{"compound": "rutile GeO₂", "space_group": "P4₂/mnm, No. 136", "system": "Zn substitutional on Ge, charge -1, spin 1/2, about D2h symmetry, nucleus: Ge with 6 O at 1.87 to 1.91 Å, 5.74 Å from the atom with the most spin, mean of 2 alike", "method": "HSE06", "remark": "the isotropic part lacks core polarization", "isotropic component of the germanium-73 hyperfine tensor [MHz]": 1.04, "anisotropic ⁷³Ge hyperfine coupling constant b (A∥ = a + 2b) [MHz]": -0.01}
{"compound": "diamond-cubic Ge", "space_group": "Fd-3m", "system": "Mn on Ge's site, at the measured lattice, charge -1, spin 2, about Cs symmetry, nucleus: Ge with 3 Ge at 2.43 to 2.44 Å and 1 Mn at 2.46 Å, 2.46 Å from the atom with the most spin", "method": "r2SCAN on HSE06 geometries", "remark": "the isotropic part lacks core polarization", "isotropic component of the germanium-73 hyperfine tensor [MHz]": 1.66, "anisotropic ⁷³Ge hyperfine coupling constant b (A∥ = a + 2b) [MHz]": 0.33}